Calculated properties

r²SCAN predicts that intermetallic Cu3Sn [P63/mmc] ((11-20) plane strained biaxially by -1.5%) has a lattice constant a of 5.503 angstrom, a c of 4.175 angstrom, a density of 9.225 g/cm³, a ⟨dNN⟩ of 2.593 angstrom, a min. Cu–1NN distance of 2.560 angstrom and a longest Cu–X distance (X = first-shell neighbor) of 3.067 angstrom. Experiment gives unstrained Cu3Sn (orthorhombic Cu3Ti type, Pmmn) a density of 8.9 g/cm³.

OFR2 predicts that cubic perovskite BaRuO3 [Pm-3m] (remark: doubtful) has a density of states within about 0.2 eV of the Fermi energy of 0.428 states/eV per atom and a highest spin magnetic moment among all atomic sites of 1.277 μ_B.

r2SCAN+SOC predicts that Ga3AlN3P [P3m1] has a ΔEf of -0.6 eV/atom.

r²SCAN predicts that In5N2P2As [R3m] ((0001) plane strained biaxially by +1.6%) has an εzz (z normal to the (0001) plane) of -0.977 %.

TASK gives Te (tellurium) [C2] (remark: doubtful: the result may owe much to the strain of another method's geometry) a computed band-gap energy of 0.3 eV. When Te (P3121) is measured, the band gap is 0.34 eV (bulk).

HSE gives intermetallic YNi [Cmcm] (remark: doubtful: it relaxed to a cell whose proportions differ from the given one's by over 8%) a lowest Γ-point phonon frequency excluding acoustic modes (imaginary reported as negative) of 127.9 cm⁻¹.

PET-OMat-S (machine-learned potential) predicts that the rubidium sodium zinc selenide RbNaZnSe2 [I-4m2] has a lowest Γ-point phonon frequency excluding acoustic modes (imaginary reported as negative) of 42.76 cm⁻¹.

GGA-PBEsol gives the lead mercury selenide PbHg4Se5 [I-4m2] a V/N of 31 Å^3/atom.